First-principles data

We ran optB88-vdW//rev-vdW-DF2 on adsorbed AlCl₂I on Al-terminated NiAl(100) (remark: the same calculation in rev-vdW-DF2 missed its lab check on binding energies; some starts fell apart, so it may be short-lived) and found that its free energy of adsorption with harmonic vibrational contributions at 200 °C and 10 Pa is -1.64 eV, its free energy of adsorption with harmonic vibrational contributions at 300 °C and 10 Pa is -1.38 eV and its free energy of adsorption with harmonic vibrational contributions at 400 °C and 10 Pa is -1.12 eV.